Simulation summary

Crystal  Space group  Theory  Average distance from the W site to its 9 nearest neighbors [Å]
WSb2  C2/m  DFT (r2SCAN)  2.885